## Ru(0001) surface with a 1/4 ML p(2×2) oxygen adlayer in hcp hollow sites, surface Ru atom (bonded to H and 9 Ru, and to C and Mo of the adsorbate; 1.1 Å below the adsorbate-free surface's top heavy atom) beside intact adsorbed Mo(C6H6)2, adsorbed at a surface density of 0.99 × 10¹⁴ per cm²
PBEsol ΔSCF on r²SCAN+rVV10 geometries results
remark: its lab check passed, but had no case like this; partly dissociated, with a bond stretched by over 18%; at best metastable, as a reacted form is lower; a bond of the surface opens
Ru 3d5/2 core-level binding energy (CLBE, Fermi-level reference, aligned to one measured peak): 279.77 eV
ΔBE(Ru 3d5/2) vs. the substrate peak: -0.23 eV